DFT results

Formula, Case, Method, Remark, Result
Si-terminated bare CoSi2(111) surface (outermost trilayer Si-Co-Si), "N atom (bonded to 3 H, and to Si of the surface) of intact adsorbed NH3, coverage 0.91 per nm²", r2SCAN+rVV10, -, N–H bond length 1.02 Å; length of the N-Si bond to the substrate 1.95 Å; vertical distance above the highest heavy atom of the adsorbate-free surface 1.8 Å
"SiO2 (amorphous, 4.1 surface OH per nm²)", "N atom (in C7H20NSi, which has no bond to the surface; bonded to H, 2 C and Si; donating an H bond to O) of reacted SiMe3(NEt2) (turned into C7H20NSi (with H from the slab, with no bond to the surface)), coverage 0.69 per nm²", r2SCAN+rVV10, "one small patch, and a learned potential made the glass; the surface is metastable, as it has a lower form; other products may be lower", N–H bond length 1.12 Å; minimum N–C bond length 1.49 Å; largest bonded N–C distance 1.50 Å; N–Si bond length 1.85 Å; d(H···O) of the donated H-bond 1.44 Å; vertical distance above the highest heavy atom of the adsorbate-free surface 1.4 Å
"aminated monoclinic HfO2(001), with 3.8 bridging NH2 and 3.8 bridging OH per nm²", "surface N atom (bonded to H and 2 Hf, and to Hf of the adsorbate; 0.1 Å below the adsorbate-free surface's top heavy atom) beside the adsorbed product of the step N-H* + Hf(NMe2)4 → N-Hf(NMe2)3* + HNMe2, coverage 0.95 per nm²", r2SCAN+rVV10, "the surface is metastable, as it has a lower form; the product may have lower forms", N–H bond length 1.02 Å; minimum N–Hf bond length 2.17 Å; largest bonded N–Hf distance 2.23 Å; length of the N-Hf bond to the adsorbed species 2.10 Å
(0001)-oriented β-Si3N4 with surface concentrations of 6.0 × 10¹⁴ NH2/cm² and 6.0 × 10¹⁴ NH/cm², "surface N atom (bonded to H and Si, and to Ti of the adsorbate; donating an H bond to N; 0.1 Å above the adsorbate-free surface's top heavy atom) beside the adsorbed product of the step N-H* + Ti(NMe2)4 → N-Ti(NMe2)3* + HNMe2, coverage 0.67 per nm²", r2SCAN+rVV10, the product may have lower forms, N–H bond length 1.02 Å; N–Si bond length 1.72 Å; length of the N-Ti bond to the adsorbed species 1.93 Å; d(H···N) of the donated H-bond 2.14 Å